Calculated properties

Y2Au3Al5 (Ibam) was studied in r²SCAN, where its calculated energy band gap equals 0.0 eV.
Within HSE, orthorhombic SrZn2O3 (Immm) is found to have a calculated energy band gap of 3.0 eV.
Within HSE, orthorhombic Mg2CdO3 (Cmc21) is found to have a calculated energy band gap of 3.4 eV.
monoclinic Ga24TiSi7C8N24 (Cm) was studied in r2SCANh, where its calculated energy band gap equals 3.9 eV.
monoclinic FeSbTe (P21/c) (spin-restricted) was studied in r²SCAN, where its calculated energy band gap equals 0.7 eV.
Ba8Bi5S (I-4) was studied in r²SCAN, where its calculated energy band gap equals 0.0 eV.
Within r2SCAN+U+rVV10, Cu3SiO4 (I-42m) is found to have a calculated energy band gap of 0.4 eV.
Within HSE, tetragonal LiCuGa2Te4 (I-4) is found to have a calculated energy band gap of 1.8 eV.
orthorhombic BaSrZnP2 (Cmc21) was studied in r2SCAN+rVV10, where its calculated energy band gap equals 0.9 eV.
Within DD-RSH-CAM with spin-orbit coupling, trigonal Mg2ZnO3 (P-3m1) is found to have a calculated energy band gap of 6.7 eV.
Within r2SCANh, tetragonal PbMg23Zn8S32 (P-42m) is found to have a calculated energy band gap of 2.8 eV.
Experimentally, In2S3 (I41/amd) has a band gap of 2.1 eV. Within HSE, tetragonal indium(III) sulfide (In2S3) (I41/amd) is found to have a calculated energy band gap of 1.9 eV.
Cu7MgSb8F48 (Fm-3m) was studied in r²SCAN, where its calculated energy band gap equals 0.0 eV.
trigonal Y2ZrN3 (P-3m1) was studied in r²SCAN, where its calculated energy band gap equals 0.0 eV.
Within r2SCAN+rVV10, SrSn3Se4 (Pm-3m) is found to have a calculated energy band gap of 0.0 eV.
L12 TiZn3 was studied in r²SCAN, where its calculated energy band gap equals 0.0 eV.
Within HSE, monoclinic K3GdI6 (P21/c) is found to have a calculated energy band gap of 4.2 eV.
Within r²SCAN, Ti4CO (R-3m) is found to have a calculated energy band gap of 0.0 eV.
tetragonal NdZnSbO (P4/nmm) was studied in HSE (remark: 4f levels left out), where its calculated energy band gap equals 0.8 eV.
In2BiAs (I-42d) was studied in r²SCAN, where its calculated energy band gap equals 0.0 eV.
Within HSE, monoclinic Zn4Fe4Rh3TiO16 (C2/c) is found to have a calculated energy band gap of 1.4 eV.
orthorhombic CdAlAsSe (Pca21) was studied in HSE06+D3, where its calculated energy band gap equals 2.3 eV.
When Bi2Sn2O7 (phase not stated) is measured, the optical gap is 2.75 eV (Tauc plot, hydrothermal powder, UV-vis diffuse reflectance). Within r²SCAN, pyrochlore Bi2Sn2O7 (Fd-3m) is found to have a calculated energy band gap of 3.1 eV.
triclinic Bi8CuAl7(BO3)16 (P1) was studied in HSE, where its calculated energy band gap equals 2.2 eV.